When CaMgGe [P-62m] is calculated with SOGGA11, the C33 is 84.88 GPa, the C44 is 35.45 GPa, the median optical excitation energy is 2.253 eV, the Poisson's ratio from the Hill-averaged bulk and shear moduli is 0.156, the longitudinal sound velocity v_l (polycrystalline) is 5.444 km s⁻¹ and the isotropic aggregate V_S is 3.475 km s⁻¹.
When Mg2CuO2Cl2 [I4/mmm] is calculated with MACE-MPA-0 (machine-learned potential) (remark: without LO-TO splitting), the highest phonon wavenumber at q = 0 (without LO–TO splitting) is 760 cm^-1.
We ran v2-sregTM on AgAlSe2 [Ibam] and found that its effective mass of electrons is 0.23 mₑ.
We ran TPSS on SnPb5SeTe5 [Cm] (remark: doubtful) and found that its m_h* (harmonic average over directions) is 0.198 mₑ.
We ran DFT (PBEsol) on TiNbMo2O6 [R3] and found that its D(E) averaged from about 0.2 eV below to about 0.2 eV above E_F is 0.674 states/eV per atom, its spin polarization around the Fermi energy is -16.06 % and its maximum spin magnetic moment on a single atom is 0.460 Bohr magnetons.
When InNbO4 [P2/c] (+1.5% [010] uniaxial strain, lateral dimensions fixed) is calculated with DFT (PBEsol), the effective mass of electrons is 1.09 mₑ.
We ran r2SCAN meta-GGA on Ru3Co [Immm] and found that its average volume per atom is 13.4 A^3/atom.
When RhCu2Al4 [Cmmm] is calculated with PET-OMat-S (machine-learned potential), the G_H is 76.72 GPa, the isotropic Young's modulus in the Voigt–Reuss–Hill (VRH) scheme is 191.0 GPa, the Poisson's ratio from the Hill-averaged bulk and shear moduli is 0.245, the longitudinal sound velocity v_l (polycrystalline) is 6.418 km s⁻¹, the isotropic aggregate V_S is 3.732 km s⁻¹ and the Debye temperature derived from elastic moduli is 504.9 K.